SnPdCoAg [Pm]
functional: PBEsol
density: 10.55 g/cm³
mean distance to the nearest neighbour: 2.683 Å
lattice constant a: 4.841 Å
lattice constant b: 4.508 Å
lattice constant c: 5.652 Å
β of the conventional cell: 90.69 °

ordered Ge<sub>0.5</sub>Si<sub>0.5</sub>O<sub>2</sub> [Pc], +1.5% uniaxial strain along [010], other dimensions held
functional: PBEsol
mean electron mass: 0.61 electron masses

Sn<sub>2</sub>Hf<sub>2</sub>S<sub>7</sub>Se [Cm]
functional: r2SCAN
mean electron mass: 0.27 electron masses

CaCu5-type Co<sub>5</sub>La
functional: PBEsol
net moment: 1.13 μB per atom
experimental value: saturation moment per atom = 1.22 μB